1. alpha-Al2O3 (R-3c), Si on Al's site next to interstitial H, charge +1, spin 1/2, about C1 symmetry, nucleus: Al with 6 O at 1.87 to 2.00 Å and 1 H at 1.91 Å, 1.91 Å from the atom with the most spin: PBEsol on HSE06 geometries (remark: this charge is never the stable one) quadrupole coupling constant CQ(²⁷Al) -1.18 MHz, N↑ − N↓ in the atom's Voronoi cell 0.009 electrons
2. the reaction Ni(iPr-dad)2* + O* → Ni(CH3CH(CH3)NCHCHNC(CH3)CH3)(iPr-dad)* + OH* on Ni(111), iPr-dad: 1,4-diisopropyl-1,4-diazabutadiene: r2SCAN+rVV10//rev-vdW-DF2 (remark: the same calculation in rev-vdW-DF2 missed its lab check; its magnetic state may differ from rev-vdW-DF2's; a lower minimum lies just before the saddle) barrier height from the separately adsorbed reactants 0.14 eV
3. oxygen vacancy in amorphous In2O3, realization no. 7 of the 180-atom cell, electron chemical potential at the CBM, atomic reference ½O2: HSE06 (remark: a learned potential made the glass; not checked against measurements; corrected for the glass's own relaxation) combined formation (lowest) and long-range migration energy, E_f + Eb, in the +2 charge state 2.64 eV
4. clean copper (111) surface, ordered monolayer of the thiol C10H5F17S (R-SH → RS* + ½ H2, R = 1H,1H,2H,2H-perfluorodecyl), 3.04 × 10¹⁴ molecules/cm², 1 per cell: BEEF-vdW on rev-vdW-DF2 geometries (remark: not checked against measurements; without the metal adatoms that real thiolates bind) monolayer formation energy per molecule from the uncoated substrate and the vapor (negative values favorable) -1.64 eV
5. the gas-phase dissociative ionization e⁻ + RuF2Cl → RuFCl⁺ + F + 2 e⁻: CCSD(T)//ωB97X-D3(BJ) (remark: not checked against measurements) 0 K thermochemical limit for the reaction 13.48 eV
6. a-In-Zn-O (cation ratio In:Zn = 2:1), O atom (bonded to 3 In and 1 Zn; 3.82 Å from the defect) at an O vacancy holding one H (charge +1; as H on metal; the missing O was bonded to 2 In and 2 Zn; nearest metals In at 2.1 Å, Zn at 2.2 Å, Zn at 2.6 Å, In at 2.6 Å and Zn at 3.3 Å): HSE06 on r2SCAN geometries (remark: such values missed their lab check; a learned potential made the glass) nuclear quadrupole coupling constant C_Q of ¹⁷O 3.19 MHz
7. CsCl-type MgRh (Pm-3m): RPBE (remark: not checked against measurements) squared free-carrier (Drude) plasma energy 44.0 eV²
8. gas-phase reaction MoO2Cl → MoO2 + Cl: ωB97M(2)//PBE0-D3(BJ) reaction enthalpy at 298 K 450.2 kJ/mol
9. SiH3N(CH3)2 adsorbed on (111)-oriented NiSi with Ni/Si termination after predeposition of 2.6 Si atoms/nm², lateral cell area: 1.16 nm²: rev-vdW-DF2 (remark: this method missed its lab check on clean surfaces; an adsorbed state may be short-lived; it may split as it lands) coverage-induced change in adsorption energy from the clean surface (positive if weaker) 0.32 eV
10. amorphous In-Ga-Zn oxide (In:Ga:Zn = 5:1:3), O atom (bonded to 2 In and 1 Ga; to 2 In, 1 Ga and 1 Zn without the defect; 2.51 Å from the defect) at an O vacancy (charge +2; the missing O was bonded to 1 Ga and 2 Zn; nearest metals Zn at 2.4 Å, Ga at 2.5 Å, Zn at 2.7 Å, Zn at 3.0 Å and Zn at 3.4 Å): r2SCAN (remark: not checked against measurements; a learned potential made the glass; includes a lasting rearrangement of the glass; without the cell's charged background, about 0.2 eV higher per unit of positive charge; with the core hole its sign may differ) initial-state O 1s core-level shift (CLS) from the mean O binding energy in the defect-free film 0.14 eV, O 1s BE shift (initial state only, same atom, defective minus pristine) 0.06 eV
11. the reaction cyclo[C(C(C)(CH))CHCHCCHCH]* → CHCHC(C(C)(CH))CHCHC* on Ru(10-11): harmonic transition-state theory on optB88-vdW//rev-vdW-DF2 (remark: the same calculation in rev-vdW-DF2 missed its lab check on barriers) log10 of the forward rate coefficient in s⁻¹ at 200 °C 2.7, log10 of the forward rate coefficient in s⁻¹ at 300 °C 4.6, log10 of the forward rate coefficient in s⁻¹ at 400 °C 5.9, 300 °C reverse rate constant, log10(k/s⁻¹) 1.7
12. gas-phase oxidative addition CuCp + NH3 → CuH(NH2)Cp: ωB97X-D3(BJ) (remark: a species has a lower, rearranged form; a species is a high-lying triplet, not what would really form) distance in the product between the formerly bonded N and H atoms 2.61 Å, N-H Mayer BO (cleaved bond, product) 0.00, length of the newly formed Cu–N bond in the product 1.85 Å, BO_Mayer(Cu–N) of the new bond in the product 0.83, length of the newly formed Cu–H bond in the product 1.57 Å, BO_Mayer(Cu–H) of the new bond in the product 0.83